Computed values

With r²SCAN+rVV10//rev-vdW-DF2, we obtain for the reaction CH3CCHCCH* → CH2CCHCCH* + H* on Co/Si-terminated CoSi(100) (remark: not checked against measurements; the slab's lower magnetic state isn't used) a reaction energy with each species adsorbed separately of 0.58 eV.

Calculations on P_N at the (0001) I2 stacking fault in GaN in P6_3mc (defect charge of 0) with r2SCAN yield a net atomic charge of P from Bader analysis, site nearest the fault plane of -1.09 e, a d_min(P–X) at the site nearest the fault plane, X = any neighboring atom of 2.198 angstrom, a phosphorus Bader net charge away from the fault (bulk-like site) of -1.11 e, a nearest-neighbor distance of P far from the fault of 2.199 angstrom and a relaxation volume far from the fault of 14.4 Å³.

With HSE06 on r²SCAN geometries, we obtain for an In atom (with a share of the trapped electrons; neighbours O at 2.09, 2.11, 2.16 and 2.30 Å; nearest metal In at 2.80 Å; 2.07 Å from the defect) at an O vacancy holding one H (charge -1; as H on metal; the missing O was bonded to 2 In and 1 Zn; nearest metals In at 1.7 Å, In at 2.1 Å, Zn at 2.1 Å, In at 3.4 Å and In at 3.5 Å) in amorphous indium gallium zinc oxide with an atomic ratio of In:Ga:Zn = 4:2:3 (remark: such values missed their lab check, which had only other elements; a learned potential made the glass; metals trap two of the electrons, and in HSE06 such forms are almost never as stable as charge +1) a ¹¹⁵In nuclear quadrupole coupling constant (C_Q) of -212 MHz and an EFG asymmetry parameter η of 0.54.

Calculations on a silicon vacancy (V_Si) near the interface of SiO2 with (001)-oriented Si0.75Ge0.25 coherently strained to silicon (distance into Si0.75Ge0.25 from interface 2: 3.3 Å, first coordination shell of 1 Ge and 3 Si) with TASK (remark: one site in one model; one charge is only metastable; the defect moves or rebonds away from this site; a nearby site is lower; a lower state of another sort isn't counted; the same calculation in HSE06 missed its lab check) yield a 0/-1 trap level above the Si0.75Ge0.25 valence band edge of -0.34 eV.

With RPBE//r²SCAN+rVV10, we obtain for the reaction PH3(g) → PH2* + H* (dissociative adsorption) at the two atoms of one dimer (bare Ge and bare Ge) on silicon (001) with a three-layer germanium overlayer and a clean (2×1) surface (surface supercell of 2.36 nm²) (remark: r2SCAN+rVV10 missed its lab check on barriers) a transition-state energy relative to the adsorbed state of 0.95 eV, a relative energy of the transition state (zero = separated reactants) of 0.57 eV and a reverse barrier of 1.33 eV.

Calculations on a Zn atom (bonded to 4 O; 3.55 Å from the defect) at an O vacancy holding one H (charge +1; as H on metal; the missing O was bonded to 1 In and 3 Zn; nearest metals Zn at 1.9 Å, Zn at 2.0 Å, In at 2.3 Å, Zn at 2.4 Å and Zn at 3.1 Å) in In-Zn-O in the amorphous phase (In:Zn at. ratio 1:3) with r2SCAN (remark: such values missed their lab check; a learned potential made the glass; the sign means little, as η is near 1) yield a ⁶⁷Zn NMR quadrupolar coupling parameter C_Q of -21.7 MHz and an EFG asymmetry parameter η of 0.90.

With r²SCAN + spin-orbit coupling, we obtain for Cs5Hg19 in I4/m (after r2SCAN structural relaxation) a ballistic-limit conductance per cross-sectional area, current crossing the (001) plane of 0.103 ×10¹⁵ S/m², a ballistic-limit conductance per cross-sectional area, current crossing the (100) plane of 0.172 ×10¹⁵ S/m², a ballistic-limit conductance per cross-sectional area, current crossing the (110) plane of 0.170 ×10¹⁵ S/m², a ballistic-limit conductance per cross-sectional area, current crossing the (101) plane of 0.146 ×10¹⁵ S/m² and a ballistic-limit conductance per cross-sectional area, current crossing the (111) plane of 0.155 ×10¹⁵ S/m².

With r2SCAN, we obtain for the Lomer edge dislocation in ZnSe in F-43m (Burgers vector 1/2⟨110⟩, line along ⟨110⟩, glide plane (001), lowest core structure found, dipole array with cores 19 Å apart) (remark: not checked against measurements; the crystal between the cell's cores is strongly sheared) a lower end of the bond-angle range at the Se core of 90 degrees, a widest bond angle at the selenium core of 126 degrees, a minimum relative change in atomic Voronoi volume at the Se core, relative to bulk of -8.5 % and a most positive relative deviation of an atom's Voronoi cell volume from its bulk value at the Se core of 19.5 %.

Calculations on Mg on Li's site in ferroelectric LiTaO3 in R3c (with the pure elements as reservoirs) with HSE06 (remark: not checked against measurements) yield a defect formation energy at mid-gap of -1.75 eV, a stable charge state q at midgap E_F of 1 e, a formation energy at the VBM for charge state +1 of -4.49 eV and a formation energy at the VBM for charge state 0 of 0.76 eV.

With B3LYP-D4/C-PCM with no outer waters, we obtain for [Ru(NO3)(OH)(H2O)4]⁺ in aqueous solution (octahedral, doublet, ligand bound by 1 O; ligand, in any protonation state: nitrate) (remark: a structure keeps a stray imaginary mode) a largest harmonic vibrational wave number ν̃ of 3785 cm-1.

Calculations on one impact of a neutral 35 eV Ar atom on fluorinated monoclinic HfO2(-111), with 18.3 F per nm² (incident along the normal, aimed at a point 0.1 Å from the middle of the widest gap between the top atoms, on a line that passes 1.73 Å from F 1.0 Å above the top and 1.85 Å from F 0.3 Å above the top, slab at 0 K, depths below the host's highest atom, negative above it) with r²SCAN molecular dynamics (remark: one trajectory, not a mean) yield a projectile KE after 32.2 fs of 11.47 eV, a projectile KE after 40.4 fs of 12.55 eV, a projectile KE after 49.1 fs of 10.87 eV, a projectile KE after 58 fs of 11.00 eV, a projectile KE after 67 fs of 10.98 eV and a projectile KE after 75.9 fs of 10.94 eV.

Calculations on polar orthorhombic (Pca21) Hf0.5Zr0.5O2 with uncompensated vacancies on 3.12% of the O sites ((111) film at 0% biaxial strain, one quasi-random Hf16Zr16O62 cell, single domain, axis 1 the long one and 3 along the polarization as counted from fluorite) with r²SCAN+rVV10 (remark: not checked against measurements) yield an elastic modulus C44 of 92 GPa, an elastic modulus C55 of 95 GPa and an elastic modulus C66 of 134 GPa.

Calculations on the reaction [C5H14NSi]* + HfCl4 → Cl* + [C5H14NSi]HfCl3* at a full inhibitor layer of (dimethylamino)trimethylsilane (bound by SiMe3(NMe2) → SiC5H14N* + ½ H2; 2.0 per nm²) on bare W(110) (1.48 nm² cell) with r²SCAN+rVV10 (remark: not checked against measurements) yield a reaction energy from the separated reactants to the adsorbed products of -1.75 eV.

With r²SCAN+rVV10, we obtain for wz-GaN with a cation-site Sc concentration of 33.3% ((0001) film, biaxial strain ε = -2%, one quasi-random cation arrangement in a Ga32Sc16N48 cell) an average Bader charge of Ga of 1.65 e, an average Bader charge of Sc of 1.88 e and an average Bader charge of N of -1.72 e.

With r²SCAN+rVV10, we obtain for cubic rocksalt (B1) Al0.67Sc0.33N with 16.7% yttrium substitution on the cation sublattice (zero pressure, one Al24Sc16Y8N48 SQS) (remark: this method missed its lab check) an E − E_wz of 95.3 meV per formula unit.

Calculations on an O atom (bonded to 4 In; 3.25 Å from the defect) at an O vacancy (charge 0; the missing O was bonded to 2 In and 2 Zn; nearest metals In at 1.6 Å, In at 1.9 Å, Zn at 2.4 Å, Zn at 3.1 Å and Ga at 3.6 Å) in low-density a-InGaZnO4 (ρ = 5.53 g/cm³) with LAK on r²SCAN geometries (remark: such values missed their lab check; a learned potential made the glass) yield an electric quadrupole coupling constant C_Q of the O-17 nucleus of -1.02 MHz.

Calculations on the reaction Si-N + H2S → Si-SH + H-N of one molecule with one Si-N bond in Si3N4 in the amorphous state (single 1.78 Å bond picked for low TS energy, attacked Si 4-fold coordinated by N, leaving N 3-fold coordinated by Si with its other bonds at 108° and 112° to this one) with r²SCAN+rVV10 (remark: a learned potential made the glass) yield a calculated gamma-point energy gap of the simulation cell before exposure to the molecule of 3.24 eV.

Calculations on an S atom (bonded to 2 H, and to 2 Ru of the surface) of intact adsorbed H2S on clean Ru(0001) (adsorbate coverage of 0.99 per nm²) with r²SCAN+rVV10 (remark: at best metastable, as a reacted form is lower) yield a S-H bond distance of 1.36 angstrom, a S–Ru bond length to the surface of 2.32 angstrom and a height above the topmost non-hydrogen atom of the adsorbate-free surface of 1.9 angstrom.

Calculations on tetragonal (P42/nmc) HfO2 with V on 12.5% of the cation sites and N on 6.25% of the anion sites (stress-free, one quasi-random Hf28V4O60N4 cell) with r²SCAN+rVV10 (remark: the tetragonal cell is distorted, and is tetragonal only on average) yield an average Bader charge of V of 2.21 e, an average Bader charge of Hf of 2.73 e, an average Bader charge of O of -1.33 e and an average Bader charge of N of -1.28 e.

Calculations on HI on the bare copper (111) surface (coverage 1.14 per nm², reacted: split into I (on Cu) and H (on Cu), 1 I-H bond opened) with rev-vdW-DF2 (remark: the same calculation in r2SCAN+rVV10 missed its lab check; other products may be lower) yield an E_ads for reactive adsorption from the gas phase (negative if exothermic) of -1.94 eV.

Calculations on an adlayer of CHC on the Si-terminated (111) surface of NiSi2 (A = 1.15 nm²) with RPBE//rev-vdW-DF2 (remark: not checked against measurements; the surface itself rearranges; at best metastable in rev-vdW-DF2; lies above a mixture of thinner and denser layers in rev-vdW-DF2) yield a mean reaction energy per adsorbate for forming the adlayer from CH4(g) and H2(g), at 11.3 nm⁻² of 4.52 eV.

With r²SCAN + spin-orbit coupling + Boltzmann transport with a constant relaxation time, we obtain for AgBi6S9 in C2/m (structure optimized with r2SCAN, axes chosen so that c > a > b) (remark: the same calculation in r2SCAN missed its lab check on Hall coefficients for a constant mean free path; without dispersion, so weakly bound layers or chains may lie too far apart; a component's sign depends on the scattering that is assumed; so anisotropic that a polycrystal's value can lie far from the mean; numerically unsure, as it hardly conducts in one direction) an ordinary ⟨R_H⟩ (295 K, B → 0, orientation average) of -18.6 ×10⁻¹⁰ m³/C.

Calculations on interstitial Zn in C in Fd-3m (charge +2, no free-carrier scattering, 1e20 defects/cm³) with r²SCAN + T-matrix and Boltzmann transport (remark: this method missed its lab check on dopants that give free carriers; may not be converged in the phonon mesh) yield a relative reduction in κ_ph (300 K) of 87 % and an excess thermal resistivity at 300 K of 2.9 m K/kW.

With r2SCAN, we obtain for Mo in Im-3m (under [100] uniaxial tensile stress) (remark: this method missed its lab check) an ideal strength in tension (first peak of the true stress vs. strain curve) of 31.5 GPa and a ratio of theoretical strength to Young's modulus (σ_th/E) of 0.078.